{"compound": "rhombohedral Y7OsBr12 (yttrium osmium bromide)", "space_group": "No. 148", "method": "r2SCAN+rVV10", "yttrium 4d density of states at the Fermi energy per eV per yttrium atom": 0.43, "osmium 5d density of states at the Fermi energy per eV per osmium atom": 0.028, "bromine 4p density of states at the Fermi energy per eV per bromine atom": 0.019}
{"compound": "rhombohedral Rh-Pd-In compound Rh3PdIn4", "space_group": "No. 166", "method": "r2SCAN meta-GGA", "principal EFG component V_zz at the Pd site [×10²¹ V/m²]": 0.27, "asymmetry parameter η of the Pd EFG tensor": 0.00, "magnitude of e²qQ/h at the Pd site [MHz]": 4.32, "highest pure quadrupole resonance frequency of palladium [MHz]": 1.30}
{"compound": "orthorhombic In-Ga compound In5Ga3", "space_group": "No. 65", "method": "r2SCAN meta-GGA", "nearest-neighbour Ga–Ga distance [Å]": 2.79, "minimum In–Ga interatomic distance [Å]": 3.09, "nearest-neighbour In–In distance [Å]": 3.20}
{"compound": "Ba3MnTi2O9", "space_group": "P-3m1", "method": "r2SCAN+U", "heat of formation [eV per atom]": -3.1}